DFT results

Within PBEsol, a single fluorine atom on the (111) face of platinum (remark: not checked against measurements) is found to have an energy of adsorption from the free atom (negative for stable adsorption) of -3.217 eV.
a single Cu adatom on Al(111) with Ti in a quarter of its top layer was studied in RPBE (remark: the same calculation in r2SCAN+rVV10 missed its lab check on metal adatoms; the adatom is metastable, as it's lower once it enters or rearranges the surface; the added element's arrangement is assumed), where its energy of adsorption from the free atom (negative for stable adsorption) equals -2.380 eV.
Within PBEsol, a single Os adatom on Cu(110) (remark: the same calculation in r2SCAN+rVV10 missed its lab check on metal adatoms; the adatom is metastable, as it's lower once it enters or rearranges the surface) is found to have an energy of adsorption from the free atom (negative for stable adsorption) of -5.781 eV.
a single Co adatom on two layers of pseudomorphic Ru on Rh(111) was studied in PBEsol (remark: the same calculation in r2SCAN+rVV10 missed its lab check on metal adatoms; the added element's arrangement is assumed), where its energy of adsorption from the free atom (negative for stable adsorption) equals -4.679 eV.